Computed values

IrPdGe2 (space group Pmn2_1) by GGA-PBEsol (remark: without LO-TO splitting) → ω_max(Γ) 267 cm^-1
Hf2ZrS4Se2 (space group C2), isolated sheet, 2-layer slab by r2SCAN+D3(BJ) → electron affinity χ 5.14 eV